formula  space group  system  theory  result
monoclinic Ba2MoO3F4  Cc, no. 9  -  DD-r2SCANH with spin-orbit coupling  offset of the lowest direct gap above the band gap computed with DD-r²SCANH 0.00 eV
tetragonal Mg8CdBe7Te16  I-4, no. 82  -  HSEsol  crystal density 4.52 g/cm3; E_compound − E_competing phases 40 meV atom⁻¹
orthorhombic FeCoGe4 (100) surface  Cmmm, no. 65  -  r²SCAN  WF 4.87 eV
orthorhombic MoP2 (molybdenum diphosphide)  Cmc2_1, no. 36  face: (0 1 0)  r²SCAN  average surface energy of the equilibrium crystal shape 1.60 J/m2; Wulff area fraction of the main facet family 38 %; equilibrium crystal shape (ECS) flatness 1.15; elongation of the equilibrium crystal habit 1.01; sphericity Ψ of the equilibrium particle shape 0.92; formation energy of a 5 nm nanoparticle -0.366 eV atom⁻¹